Simulation summary

PBE0-D3(BJ)//ωB97X-D3(BJ) gives the gas-phase ligand exchange RuF5 + BH3 → RuHF4 + BH2F (remark: not checked against measurements) a 298 K reaction enthalpy of -234.8 kJ mol⁻¹. r²SCAN+rVV10//PBE0-D3(BJ) gives the gas-phase reaction cyclo[C(CH2CH3)(SiCl3)CHCHCHCH] → EtCp + SiCl3 (remark: not checked against measurements) a ΔH_298K of reaction of 266.8 kJ mol⁻¹. r²SCAN-D4//ωB97X-D3(BJ) predicts that gas-phase ligand exchange between TiI4 and BH3 to form TiHI3 and BH2I (remark: not checked against measurements) has a 298 K reaction enthalpy of 102.9 kJ mol⁻¹. rev-vdW-DF2//PBE0-D3(BJ) predicts that the gas-phase reaction AlH(CH3)Br → AlH(CH3) + Br (remark: not checked against measurements) has a ΔH_298K of reaction of 421.9 kJ mol⁻¹.